Simulation summary

Within PBEsol, orthorhombic ZrGeO4 (space group Pmn2_1) (using the TiGeO4 cell parameters) is found to have an electron effective mass m* of 0.62 m_e.

Within LDA, BaPbN2C2S2Cl2 (space group Pm) (-2.4% uniaxial strain along [010], other dimensions held) (remark: doubtful) is found to have an electron effective mass m* of 0.81 m_e.

La2YLuO6 (space group Pm) was studied in PBE, where its electron effective mass m* equals 1.42 m_e.

Within r²SCAN+D3(BJ), cubic LiCl (space group Fm-3m) (external pressure of 3 GPa) is found to have an electron effective mass m* of 0.42 m_e.

Within PBE, NaTlCl3 (space group Fm-3m) is found to have an electron effective mass m* of 0.27 m_e.

A two-dimensional crystal of Bi3SbTe6 was studied in PBE+D3(BJ), where its electron effective mass m* equals 0.09 m_e.

Within r2SCAN, tetragonal Zn4SeTe3 (space group I-42m) is found to have an electron effective mass m* of 0.12 m_e.

Within PBE+D3(BJ), Sn2SSe3 (space group C2/m) (remark: doubtful) is found to have an electron effective mass m* of 0.28 m_e.

Within rev-vdW-DF2, schuetteite (Hg3SO6) (space group P3_121) (+2.4% isotropic strain within the (0001) plane) (remark: doubtful: the gap is so narrow that the bands may be inverted) is found to have an electron effective mass m* of 0.30 m_e.

A two-dimensional crystal of GaS was studied in PBEsol, where its electron effective mass m* equals 0.51 m_e.

beta-Cu2HgI4 (space group I-42m) (-1.2% biaxial strain in the (100) plane) was studied in GFN1-xTB (tight binding), where its electron effective mass m* equals 0.22 m_e.

orthorhombic GeSiO4 (space group Imm2) (external pressure of 2.5 GPa) was studied in GLLB-SC, where its electron effective mass m* equals 0.69 m_e.

Within LDA, MgZn7O8 (space group R3m) is found to have an electron effective mass m* of 0.14 m_e.

rhombohedral NiO (space group R-3m) (under uniaxial strain of -1.2% in the [0001] direction) was studied in PBEsol (remark: doubtful: the k-points may have missed a band edge, or a crossing of bands), where its electron effective mass m* equals 0.91 m_e.

Within SCAN, a sheet of Mo2S3Se (+1.5% uniaxial strain along a shortest lattice vector) is found to have an electron effective mass m* of 0.43 m_e.

When SiO2 (amorphous) is measured, the electron mass is 0.5 m_e (film, tunnelling effective mass, thermally grown thin oxide, Fowler-Nordheim tunnelling). Within r2SCAN, beta-tridymite SiO2 (space group P6_3/mmc) (under uniaxial strain of -1.2% in the [11-20] direction) is found to have an electron effective mass m* of 0.61 m_e.

monoclinic Ga3AlP3As (space group Cm) (under uniaxial strain of +1.5% in the [010] direction) was studied in PBEsol, where its electron effective mass m* equals 0.32 m_e.

Ba4AlGa3Si4H4 (space group P3m1) was studied in optB88-vdW, where its electron effective mass m* equals 0.29 m_e.

monoclinic Y2GeSiO7 (space group Cm) was studied in mBJ, where its electron effective mass m* equals 0.67 m_e.

Within LDA, monoclinic MgCdZn2Te4 (space group Cm) (+2.25% isotropic strain within the (001) plane) is found to have an electron effective mass m* of 0.07 m_e.

Within PBEsol, tetragonal Pb2HfZrO6 (space group I4mm) is found to have an electron effective mass m* of 0.32 m_e.

Mg3ZnO4 (space group Pm-3m) (+0.75% shear strain between [001] and [110]) was studied in revPBE+U+D4, where its electron effective mass m* equals 0.28 m_e.

Within rev-vdW-DF2, rhombohedral InGaSe2 (space group R3m) (remark: doubtful: the gap is so narrow that the bands may be inverted) is found to have an electron effective mass m* of 0.06 m_e.

orthorhombic Li2HSeCl (space group Imma) was studied in PBEsol, where its electron effective mass m* equals 0.53 m_e.

rhombohedral In4SiGe3O14 (space group R-3m) was studied in PBE, where its electron effective mass m* equals 0.19 m_e.

Within PBEsol, Ba2YTaO6 (space group P4/mmm) (+1% uniaxial strain along [110]) is found to have an electron effective mass m* of 0.62 m_e.

monoclinic In4PAs3 (space group Pc) was studied in r2SCAN, where its electron effective mass m* equals 0.04 m_e.

rhombohedral Mg2HfGeO6 (space group R3) was studied in PBE, where its electron effective mass m* equals 0.45 m_e.

Within r2SCAN, rhombohedral AgAlO2 (space group R3m) (external pressure of 1.5 GPa) is found to have an electron effective mass m* of 0.35 m_e.

orthorhombic GaAl3As3Sb (space group Ima2) was studied in PBE+D3(BJ), where its electron effective mass m* equals 0.14 m_e.

A sheet of As4Se3S3 (+2% uniaxial strain along a shortest lattice vector) was studied in PBEsol, where its electron effective mass m* equals 0.91 m_e.

Within r2SCAN, tetragonal B2PN (space group P-4m2) (-0.8% isotropic strain within the (001) plane) is found to have an electron effective mass m* of 0.30 m_e.